Simulation summary

We ran optB86b-vdW on r²SCAN geometries on vacancy-mediated migration of Ir in niobium(III) nitride (#187) (Nb-site substitutional–vacancy pair, vacancy also on the Nb site) (remark: not checked against measurements) and found that its solute-vacancy binding energy (positive if they attract) is 1.45 eV.

We ran DFT-LDA on a parallel bilayer of CdI2-type ZnCl2 in AbC AbC stacking (sites lettered from the bottom, anions in capitals) (remark: not checked against measurements) and found that its interlayer spacing between the facing atomic planes is 2.992 Å, its interlayer shear mode of rigid layers is 16.6 cm-1 and its interlayer breathing mode of rigid layers is 34.7 cm-1.

When the reaction Cu(CF3C(O)CC(CF3)O)(cod)* → Cu(cod)* + CF3C(O)CC(CF3)O* on Al/Cu-terminated η2-CuAl(001) (axes b < c < a) (cod: 1,5-cyclooctadiene) is calculated with harmonic transition-state theory on RPBE//rev-vdW-DF2, the log10 of the forward rate constant in s⁻¹ (200 °C) is 11.0, the log10 of the forward rate constant in s⁻¹ (300 °C) is 11.3, the log10 of the forward rate constant in s⁻¹ (400 °C) is 11.6 and the log10 of the backward rate constant in s⁻¹ (300 °C, per site at unit coverages) is 6.6.

We ran HSE06 hybrid DFT on a pair made of the O self-interstitial and a S dopant on an O site in low quartz (silicon(IV) oxide) (charge -1, spin 1/2, about C1 symmetry, nucleus: Si with 4 O at 1.59 to 1.64 Å, 2.89 Å from the atom with the most spin) (remark: this charge is never the stable one; the isotropic part lacks core polarization) and found that its isotropic ²⁹Si hyperfine coupling a is 12.7 MHz and its axial ²⁹Si hyperfine coupling b (A∥ = a + 2b) is -0.35 MHz.

We ran PBEsol ΔSCF on r²SCAN+rVV10 geometries on a surface Zn atom (bonded to 3 O, and to Cl of the adsorbate; 1.5 Å below the adsorbate-free surface's top heavy atom) beside intact adsorbed SiH2Cl2 on hydroxylated wurtzite ZnO(0001) (5.6 bridging OH/nm²) (θ = 0.92 nm⁻²) (remark: its lab check passed, but had no case like this; the slab has an unscreened polarization field; the slab's own field lowers the top's lines by roughly 0.2 eV against the substrate's; at best metastable, as a reacted form is lower; a bond of the surface opens) and found that its core-level Zn 2p3/2 binding-energy shift (relative to the substrate's own line) is 0.38 eV.

We ran rev-vdW-DF2 on the cyclo-C(CF3)CHC(CF3)OSiO adsorption structure on Ir(111) and found that its longest O-Si bond length within the adsorbate is 1.76 Å.

When a Li dopant on a Mg site in B1 magnesium monoxide (spin state with total moment 1 μB for defect charge 0 and 0 μB for defect charge -1) is calculated with HISS (remark: such values missed their lab check), the vertical emission energy if radiative (electron capture at charge 0) is 5.44 eV and the vertical photoionization energy (hole release from charge 0) is 2.37 eV.

When an O atom (bonded to 1 In, 2 Ga and 1 Zn; 3.44 Å from the defect) at interstitial H (charge +1; as a hydroxyl; nearest metals Zn at 2.4 Å, Ga at 2.4 Å, Zn at 2.6 Å, In at 2.7 Å and Ga at 2.8 Å) in a-In–Ga–Zn–O with cation ratio In:Ga:Zn = 1:1:4 is calculated with r2SCAN meta-GGA (remark: such values missed their lab check; a learned potential made the glass; includes a lasting rearrangement of the glass), the quadrupole coupling C_Q of ¹⁷O is 2.02 MHz and the field-gradient asymmetry η is 0.80.

When Ga_As near the interface of pseudomorphic In0.5Ga0.5As on InP(001) (at a depth of 9.6 Å in the In0.5Ga0.5As from interface 2, with 2 Ga + 2 In as nearest neighbors) is calculated with HSE06 hybrid DFT (remark: one site in one model; this method missed its lab check), the vertical level above valence band of In0.5Ga0.5As (charge 0 to -1) is 0.72 eV, the relaxation energy after the vertical transition (charge 0 to -1) is 0.26 eV, the vertical level above valence band of In0.5Ga0.5As (charge -1 to 0) is 0.24 eV, the relaxation energy after the vertical transition (charge -1 to 0) is 0.22 eV and the mass-weighted displacement ΔQ between the charge states (0/-1) is 5.3 amu^½ Å.

We ran optB88-vdW//rev-vdW-DF2 on MoOCl2 adsorbed on Si-terminated Mo3Si(110) precovered with 17.7 Si per nm² (1.35 nm² cell) (remark: the same calculation in rev-vdW-DF2 missed its lab check on clean surfaces; an adsorbed state may be short-lived; the search may have missed a lower arrangement of the layer) and found that its change in adsorption energy from the clean surface (positive if weaker) is 0.38 eV.

When heavily lithium-doped ZnTe (F-43m, 1.1×10²¹ dopant atoms/cm³ on 6.25% of the zinc sites) (neutral dopants in a periodic supercell, lattice constants fixed at the undoped r2SCAN+rVV10 values, without SOC) is calculated with TASK on r²SCAN geometries (remark: not checked against measurements), the energy of the conduction valley at L relative to the band edge (undoped host) is 0.263 eV and the change on doping in the energy of the conduction valley at L relative to the band edge is -0.037 eV.

We ran r²SCAN+rVV10 on HNMe2 adsorbed on β-Si3N4(10-10) with 4.5 NH2 and 4.5 NH per nm² (adsorbed as the whole molecule, 0.76 per square nanometre) (remark: not checked against measurements) and found that its adsorption energy (negative if bound) is -0.57 eV.

When a pair made of a Mg dopant on a Ga site and an As dopant on a N site in wurtzite gallium mononitride (#186) (charge 0, spin 1/2, about C3v symmetry, nucleus: N with 4 Ga at 1.94 to 1.96 Å, 3.32 Å from the atom with the most spin, mean of 3 alike) is calculated with r²SCAN on HSE06 geometries, the quadrupole coupling eQVzz/h of ¹⁴N is 0.42 MHz and the net spin on the atom (in its Voronoi cell) is 0.049 electrons.

We ran r²SCAN+rVV10 on SiMe3Cl adsorbed on AlN(10-10), with one OH on each top Al and one H on each top N (adsorbed as the whole molecule, 1.08 per square nanometre) (remark: not checked against measurements; the surface is metastable, as it has a lower form) and found that its adsorption energy (negative if bound) is -0.48 eV.

We ran DFT (PBEsol) on nickel (#225) (tensile axis ∥ [100], all other σij = 0) (remark: past the first instability in PBEsol) and found that its strain energy (at 15% tensile strain) is 133.3 meV/atom, its strain energy (at 17.5% tensile strain) is 176.0 meV/atom, its strain energy (at 20% tensile strain) is 222.5 meV/atom, its strain energy (at 22.5% tensile strain) is 272.2 meV/atom, its strain energy (at 25% tensile strain) is 324.9 meV/atom and its strain energy (at 27.5% tensile strain) is 379.8 meV/atom.

When a pair made of a missing O atom and a Sr dopant on a Zr site in monoclinic zirconium(IV) oxide (#14) (charge +1, spin 1/2, on the O site with 3 Zr at a mean 2.09 Å, about C1 symmetry, nucleus: Zr with 7 O at 2.04 to 2.19 Å, 2.17 Å from the atom with the most spin) is calculated with r²SCAN on HSE06 geometries (remark: this charge is never the stable one), the quadrupole coupling eQVzz/h of ⁹¹Zr is -24.2 MHz and the net spin on the atom (in its Voronoi cell) is -0.015 electrons.

When the reaction Rh(EtCp)(chd)* + H* → Rh(chd)* + EtCpH* on Rh(111) precovered with 10.2 H per nm² (1.57 nm² cell, EtCpH: 1-ethylcyclopentadiene, chd: 1,3-cyclohexadiene) is calculated with harmonic transition-state theory on optB88-vdW//rev-vdW-DF2 (remark: the same calculation in rev-vdW-DF2 missed its lab check on clean surfaces' barriers; the path may rise further; only an estimate, as no saddle converged; may be too fast, as any rise to the separated fragments isn't counted), the log10 of the forward rate constant in s⁻¹ (200 °C, per site at unit coverages) is 2.3, the log10 of the forward rate constant in s⁻¹ (300 °C, per site at unit coverages) is 4.1 and the log10 of the forward rate constant in s⁻¹ (400 °C, per site at unit coverages) is 5.4.

When the NH3-promoted aqueous-phase hydrolysis of the Si-N linkage in the Si(CH2SiH3)(OH)2-NHSiH3 cluster representing SiCN (3 additional explicit water molecules, 1 M etchant, associative mechanism) is calculated with PBE0-D3(BJ)/SMD//B3LYP-D4 (remark: this method missed its lab check), the Gibbs energy of the reactant complex relative to the separated reactants (25 °C) is 11.6 kJ/mol, the Gibbs energy of the first transition state relative to the separated reactants (Si-O forms and H transfer, 25 °C) is 63.6 kJ/mol, the Gibbs energy of the first intermediate relative to the separated reactants (adduct, 25 °C) is 58.8 kJ/mol, the Gibbs energy of the second transition state relative to the separated reactants (H transfer, 25 °C) is 67.8 kJ/mol, the Gibbs energy of the second intermediate relative to the separated reactants (adduct, 25 °C) is 38.4 kJ/mol and the Gibbs energy of the product complex relative to the separated reactants (25 °C) is -22.0 kJ/mol.

When Rh on Al's site in alpha-Al2O3 (R-3c) (charge +1, spin 1/2, about C1 symmetry, nucleus: Al with 6 O at 1.83 to 2.01 Å, 2.84 Å from the atom with the most spin) is calculated with DD-PBE0 on HSE06 geometries, the quadrupole coupling eQVzz/h of ²⁷Al is -2.58 MHz and the net spin on the atom (in its Voronoi cell) is 0.001 electrons.

When a single P atom interacting with a perfect free-standing monolayer of 1H-MoS2 (atom at the site where it lands) is calculated with rev-vdW-DF2 on r²SCAN+rVV10 geometries, the net spin moment is 1 μB.

When 2L MoGe2N4 (parallel, AbBcBbA BcCaCcB) (stacking listed bottom to top, anions in uppercase) is calculated with r²SCAN+rVV10 (remark: not checked against measurements), the electrostatic potential step (vacuum above minus below) is 120.3 mV, the mean electrostatic potential at the upper layer's atoms minus the lower's is 118.0 mV and the electron transfer from the lower layer to the upper is -2.18 ×10¹² cm⁻².

When a pair made of a missing O atom and an As dopant on a Ge site in rutile germanium(IV) oxide (charge 0, spin 1/2, about Cs symmetry, nucleus: O with 1 As at 1.90 Å and 2 Ge at 1.90 to 1.95 Å, 4.38 Å from the atom with the most spin) is calculated with HSE06 hybrid DFT (remark: this charge is never the stable one), the net p spin on the atom (in its PAW sphere) is 0.014 electrons.

When the reaction Bi (second layer) + Ge (top layer) → Bi (top layer) + Ge (second layer) (direct exchange between the top two layers; the two bonded atoms swap places directly, with no adatom or vacancy to help) on clean Ge(001)-2×1 (2.56 nm² cell) is calculated with transition-state theory on r²SCAN+rVV10 (remark: not checked against measurements; its electronic state is in doubt; may be too high, as neighbouring dimers tilt alike at a saddle), the log10 of the rate constant of crossing the barrier in s⁻¹ (300 °C) is 6.1, the log10 of the rate constant of crossing the barrier in s⁻¹ (400 °C) is 7.1 and the log10 of the rate constant of crossing the barrier in s⁻¹ (500 °C) is 7.9.

When an In atom (neighbours O at 2.08, 2.10, 2.11, 2.21 and 2.22 Å; nearest metal In at 3.31 Å; 2.68 Å from the defect) at interstitial H (charge +1; as a hydroxyl; nearest metals In at 2.7 Å, In at 2.7 Å, In at 2.7 Å, In at 3.2 Å and In at 3.8 Å) in amorphous In2O3 is calculated with HSE06 on r²SCAN geometries (remark: such values missed their lab check, which had only other elements; a learned potential made the glass; the structure isn't a minimum in HSE06), the quadrupole coupling C_Q of ¹¹⁵In is 216 MHz and the field-gradient asymmetry η is 0.49.